Computed values

MoS5Se3V3 (P3m1), same cell size and shape as W3MoS5Se3; rVV10; D(E) averaged from about 0.4 eV below to about 0.4 eV above EF 0.335 states/eV per atom; spin polarization near the Fermi level -34.53 %; largest atomic spin magnetic moment 0.818 Bohr magnetons
Au2CdMg5Pt4 (I4/mmm), 15 GPa; hybrid DFT (HSE06) (remark: doubtful); D(E) averaged from about 0.4 eV below to about 0.4 eV above EF 0.192 states/eV per atom
GaIn2S3Sc6 (C2/m); DFT (r2SCAN); D(E) averaged from about 0.4 eV below to about 0.4 eV above EF 0.456 states/eV per atom; maximum zone-centre vibrational frequency of the computational cell 361.1 cm-1; excess enthalpy over a mechanical mixture of R-3m Sc2InS and R-3m Sc2GaS 19.63 meV atom⁻¹
Ge2Mo3SiTi3 (P-62m); DFT (LDA); D(E) averaged from about 0.4 eV below to about 0.4 eV above EF 0.777 states/eV per atom
Zr4VCr3Ge4 (C2/m); r²SCAN+rVV10 (remark: doubtful: the cells may be in different spin or electronic states, so their differences needn't come from the stated change); D(E) averaged from about 0.4 eV below to about 0.4 eV above EF 0.569 states/eV per atom
Fe2MgO3 (Immm); r²SCAN+rVV10 (remark: doubtful: the run may have ended in a false, metastable or unconverged electronic or spin state); D(E) averaged from about 0.4 eV below to about 0.4 eV above EF 0.378 states/eV per atom; spin polarization near the Fermi level -99.99 %
AlMo2 (P-3m1); WC; D(E) averaged from about 0.4 eV below to about 0.4 eV above EF 0.515 states/eV per atom
B2 CoGa (Pm-3m); WC; D(E) averaged from about 0.4 eV below to about 0.4 eV above EF 0.615 states/eV per atom
FeSc5Te6 (P-31m); rev-vdW-DF2; D(E) averaged from about 0.4 eV below to about 0.4 eV above EF 0.782 states/eV per atom; spin polarization near the Fermi level -23.77 %; largest atomic spin magnetic moment 2.549 Bohr magnetons
NbRu3Ta (Cmcm); hybrid DFT (HSE06); D(E) averaged from about 0.4 eV below to about 0.4 eV above EF 0.385 states/eV per atom; maximum zone-centre vibrational frequency of the computational cell 292.3 cm-1; excess enthalpy over a mechanical mixture of I4/mmm Ta2Ru3 and I4/mmm Nb2Ru3 -1.261 meV atom⁻¹
ordered Sn2Se1.5S1.5 (P2/m); BEEF-vdW; D(E) averaged from about 0.4 eV below to about 0.4 eV above EF 0.480 states/eV per atom; Hill-averaged shear modulus GH 8.95 GPa; Young's modulus (Voigt–Reuss–Hill average) 22.96 GPa; maximum zone-centre vibrational frequency of the computational cell 247.4 cm-1; excess enthalpy over a mechanical mixture of R-3m Sn2Se3 and R-3m Sn2S3 6.695 meV atom⁻¹; Poisson's ratio νH in the Hill approximation 0.282
Al2LaMg2Mn4Sc (C222); DFT (PBEsol); D(E) averaged from about 0.4 eV below to about 0.4 eV above EF 0.956 states/eV per atom; spin polarization near the Fermi level 6.42 %; Hill-averaged shear modulus GH 34.91 GPa; Young's modulus (Voigt–Reuss–Hill average) 91.90 GPa; maximum zone-centre vibrational frequency of the computational cell 359.7 cm-1; largest atomic spin magnetic moment 1.095 Bohr magnetons
CrAu5 (Cmmm); DFT (r2SCAN); D(E) averaged from about 0.4 eV below to about 0.4 eV above EF 0.312 states/eV per atom; largest atomic spin magnetic moment 3.955 Bohr magnetons
BHf (P2_1/m); optB86b-vdW; D(E) averaged from about 0.4 eV below to about 0.4 eV above EF 0.535 states/eV per atom
AlGeSc (P2_1/m); N12; D(E) averaged from about 0.4 eV below to about 0.4 eV above EF 0.343 states/eV per atom
As4C2Si (Pn-3m); DFT (r2SCAN); D(E) averaged from about 0.4 eV below to about 0.4 eV above EF 0.767 states/eV per atom
Cu2MgSc (Immm); optB88-vdW; D(E) averaged from about 0.4 eV below to about 0.4 eV above EF 0.661 states/eV per atom
PdCd3 (Fmmm); r²SCAN+SOC; D(E) averaged from about 0.4 eV below to about 0.4 eV above EF 0.283 states/eV per atom
GaIn3Pd6Tl2 (Cmmm); SOGGA11; D(E) averaged from about 0.4 eV below to about 0.4 eV above EF 0.366 states/eV per atom
Mg4ScAg3 (Im-3m); DFT (PBEsol); D(E) averaged from about 0.4 eV below to about 0.4 eV above EF 0.675 states/eV per atom; maximum zone-centre vibrational frequency of the computational cell 324.6 cm-1
Hf5S6Ti (P-62m), (0001) in-plane biaxial strain of +2%; DFT (PBEsol); D(E) averaged from about 0.4 eV below to about 0.4 eV above EF 0.169 states/eV per atom; strain energy Es 10.41 meV atom⁻¹; ⟨σ∥⟩ (tension positive) 5.059 GPa
CSn13 (I-4m2); DFT (LDA); D(E) averaged from about 0.4 eV below to about 0.4 eV above EF 0.173 states/eV per atom
S5Te3V3Zr (P3m1); DFT (r2SCAN); D(E) averaged from about 0.4 eV below to about 0.4 eV above EF 0.603 states/eV per atom; spin polarization near the Fermi level 69.75 %; largest atomic spin magnetic moment 1.385 Bohr magnetons
Nb3C2 (P4/mbm); AM05; D(E) averaged from about 0.4 eV below to about 0.4 eV above EF 0.441 states/eV per atom
Ba2Pt2SnSbGe4 (Amm2); DFT (r2SCAN) (remark: doubtful: the average over energy may be far from the value at the Fermi level itself, and can even change the other way); D(E) averaged from about 0.4 eV below to about 0.4 eV above EF 0.322 states/eV per atom
fcc Pt; vdW-DF2; D(E) averaged from about 0.4 eV below to about 0.4 eV above EF 1.793 states/eV per atom; directionally averaged bare plasma frequency 7.558 eV; product of resistivity and electron mean free path, averaged over directions 3.980 10⁻¹⁶ Ω m² [experiment: plasma energy = 5.15 eV (fcc, optical)]
Rh8CuAu (P4/m); DFT (r2SCAN); D(E) averaged from about 0.4 eV below to about 0.4 eV above EF 1.316 states/eV per atom; maximum zone-centre vibrational frequency of the computational cell 233.3 cm-1; excess enthalpy over a mechanical mixture of I4/m Rh4Cu and I4/m Rh4Au 0.118 meV atom⁻¹
Ir3Mn (P4/mmm), (110) in-plane biaxial strain of +0.75%; DFT (LDA) (remark: not the ground state); D(E) averaged from about 0.4 eV below to about 0.4 eV above EF 1.059 states/eV per atom; largest atomic spin magnetic moment 1.942 Bohr magnetons
Mo2Nb3Ni3Ru3W (P-1); optB86b-vdW; D(E) averaged from about 0.4 eV below to about 0.4 eV above EF 0.797 states/eV per atom
AgCu3Nb2 (P-6m2); hybrid DFT (HSE06); D(E) averaged from about 0.4 eV below to about 0.4 eV above EF 0.309 states/eV per atom; maximum zone-centre vibrational frequency of the computational cell 262.7 cm-1; excess enthalpy over a mechanical mixture of P6/mmm NbCu2 and P6/mmm NbAg2 32.44 meV atom⁻¹
AlCuGa3InO8 (R3m); DFT (PBEsol); D(E) averaged from about 0.4 eV below to about 0.4 eV above EF 0.436 states/eV per atom; Hill-averaged shear modulus GH 59.34 GPa; Young's modulus (Voigt–Reuss–Hill average) 160.0 GPa; maximum zone-centre vibrational frequency of the computational cell 712.6 cm-1; excess enthalpy over a mechanical mixture of F-43m CuInAl4O8 and F-43m CuInGa4O8 3.120 meV atom⁻¹; Poisson's ratio νH in the Hill approximation 0.348
AlCu2Pt (P4/mmm); DFT (PBEsol); D(E) averaged from about 0.4 eV below to about 0.4 eV above EF 0.356 states/eV per atom